| Formula | System | Functional | Remark | Initial-state Ga 1s binding-energy shift (relative to its element's mean in the defect-free film) [eV] | Initial-state Ga 1s binding-energy shift (relative to the same atom without the defect) [eV] |
|---|---|---|---|---|---|
| amorphous Ga-Zn oxide (Ga:Zn = 5:1) | Ga atom (bonded to 4 O; 3.63 Å from the defect) at interstitial H (charge -1; as H on metal; nearest metals Ga at 1.7 Å, Ga at 1.9 Å, Ga at 2.7 Å, Ga at 3.3 Å and Ga at 3.4 Å) | DFT (r2SCAN) | not checked against measurements; a learned potential made the glass; usually not the lowest form at this charge; without the cell's charged background, about 0.2 eV higher per unit of positive charge; with the core hole its sign may differ | -0.10 | -0.34 |
| a-GaZnO (Ga:Zn = 1:1) | Ga atom (bonded to 4 O; to 5 O without the defect; 2.02 Å from the defect) at an O vacancy (charge +2; the missing O was bonded to 2 Ga and 2 Zn; nearest metals Ga at 1.8 Å, Ga at 2.0 Å, Zn at 2.1 Å, Zn at 2.6 Å and Zn at 3.4 Å) | DFT (r2SCAN) | not checked against measurements; a learned potential made the glass; without the cell's charged background, about 0.2 eV higher per unit of positive charge; with the core hole its sign may differ | 0.33 | 0.47 |
| a-GaZnO (Ga:Zn = 1:5) | Ga atom (neighbours O at 1.84, 1.85 and 1.86 Å; H at 1.62 Å; nearest metal Zn at 3.01 Å; 1.62 Å from the defect) at an O vacancy holding one H (charge +1; as H on metal; the missing O was bonded to 2 Ga and 1 Zn; nearest metals Ga at 1.7 Å, Zn at 2.0 Å, Ga at 2.9 Å, Zn at 3.1 Å and Ga at 3.4 Å) | DFT (r2SCAN) | not checked against measurements; a learned potential made the glass; without the cell's charged background, about 0.2 eV higher per unit of positive charge; with the core hole its sign may differ | 0.61 | 0.44 |
| a-InGaO (In:Ga = 1:5) | Ga atom (bonded to 4 O; 3.53 Å from the defect) at interstitial H (charge -1; as H on metal; nearest metals In at 1.8 Å, Ga at 2.5 Å, Ga at 2.7 Å, Ga at 2.9 Å and Ga at 3.0 Å) | DFT (r2SCAN) | not checked against measurements; a learned potential made the glass; usually not the lowest form at this charge; without the cell's charged background, about 0.2 eV higher per unit of positive charge; with the core hole its sign may differ | -0.06 | 0.44 |
| a-InGaO (In:Ga = 1:2) | Ga atom (bonded to 4 O; 3.02 Å from the defect) at interstitial H (charge +1; as a hydroxyl; nearest metals Ga at 2.3 Å, Ga at 2.4 Å, In at 2.8 Å, Ga at 3.0 Å and Ga at 3.0 Å) | DFT (r2SCAN) | not checked against measurements; a learned potential made the glass; without the cell's charged background, about 0.2 eV higher per unit of positive charge; with the core hole its sign may differ | 0.12 | 0.11 |
| amorphous InGaZnO4 | Ga atom (bonded to 4 O; 3.64 Å from the defect) at interstitial H (charge -1; as a hydroxyl; nearest metals Ga at 2.6 Å, Ga at 2.7 Å, In at 2.9 Å, Ga at 3.0 Å and Ga at 3.4 Å) | DFT (r2SCAN) | not checked against measurements; a learned potential made the glass; metals trap two of the electrons, and in HSE06 such forms are almost never as stable as charge +1; includes a lasting rearrangement of the glass; without the cell's charged background, about 0.2 eV higher per unit of positive charge; with the core hole its sign may differ | -0.16 | 0.02 |
| a-InGaZnO (In:Ga:Zn = 1:4:1) | Ga atom (bonded to 4 O; 3.74 Å from the defect) at an O vacancy holding one H (charge +1; as H on metal; the missing O was bonded to 1 In, 1 Ga and 1 Zn; nearest metals Ga at 1.9 Å, In at 2.2 Å, Zn at 2.2 Å, Ga at 3.4 Å and Ga at 3.6 Å) | DFT (r2SCAN) | not checked against measurements; a learned potential made the glass; without the cell's charged background, about 0.2 eV higher per unit of positive charge; with the core hole its sign may differ | -0.16 | -0.21 |
| a-InGaZnO (In:Ga:Zn = 2:3:1) | Ga atom (bonded to 4 O; 3.85 Å from the defect) at an O vacancy holding two H (charge 0; as two H on metals; the missing O was bonded to 1 In, 2 Ga and 1 Zn; nearest metals Ga at 2.0 Å, Ga at 2.2 Å, In at 2.3 Å, Zn at 2.8 Å and Ga at 3.4 Å) | DFT (r2SCAN) | not checked against measurements; a learned potential made the glass; with the core hole its sign may differ | 0.34 | -0.21 |
| amorphous In-Ga oxide (In:Ga = 2:1) | Ga atom (bonded to 4 O; 3.46 Å from the defect) at interstitial H (charge -1; as H on metal; nearest metals In at 1.8 Å, In at 2.3 Å, Ga at 2.5 Å, In at 3.2 Å and Ga at 3.5 Å) | DFT (r2SCAN) | not checked against measurements; a learned potential made the glass; usually not the lowest form at this charge; without the cell's charged background, about 0.2 eV higher per unit of positive charge; with the core hole its sign may differ | 0.01 | -0.01 |
| amorphous In-Ga-Zn oxide (In:Ga:Zn = 2:1:3) | Ga atom (bonded to 4 O; to 5 O without the defect; 2.44 Å from the defect) at an O vacancy (charge +2; the missing O was bonded to 2 Ga and 2 Zn; nearest metals Ga at 2.1 Å, Zn at 2.2 Å, Zn at 2.4 Å, Ga at 2.4 Å and Zn at 3.2 Å) | DFT (r2SCAN) | not checked against measurements; a learned potential made the glass; without the cell's charged background, about 0.2 eV higher per unit of positive charge; with the core hole its sign may differ | 0.59 | 0.41 |
| a-GaZnO (Ga:Zn = 2:1) | Ga atom (bonded to 4 O; 3.51 Å from the defect) at an O vacancy (charge 0; the missing O was bonded to 2 Ga and 1 Zn; nearest metals Ga at 1.5 Å, Ga at 1.6 Å, Zn at 3.3 Å, Ga at 3.3 Å and Ga at 3.5 Å) | DFT (r2SCAN) | not checked against measurements; a learned potential made the glass; with the core hole its sign may differ | -0.48 | -0.17 |
| a-InGaZnO (In:Ga:Zn = 1:3:6) | Ga atom (bonded to 4 O; 2.55 Å from the defect) at an O vacancy (charge +2; the missing O was bonded to 1 Ga and 2 Zn; nearest metals Zn at 2.3 Å, Zn at 2.4 Å, Ga at 2.5 Å, Zn at 2.9 Å and Ga at 3.0 Å) | DFT (r2SCAN) | not checked against measurements; a learned potential made the glass; without the cell's charged background, about 0.2 eV higher per unit of positive charge; with the core hole its sign may differ | 0.29 | 0.75 |